Simulation summary

HSE06+D3(BJ) run on AuGaCl4 (space group P-1, no. 2) finished: theoretical band-gap energy = 3.9 eV
revTPSS run on RuCuAl4 (space group C2/m), +3% uniaxial strain along [100] finished: theoretical band-gap energy = 0.0 eV
DFT-r2SCAN run on HfZr2N3 (space group P21/m, no. 11) finished: theoretical band-gap energy = 0.0 eV
PBEsol+SOC run on CrMn2AuN (space group P4/mmm) finished: theoretical band-gap energy = 0.0 eV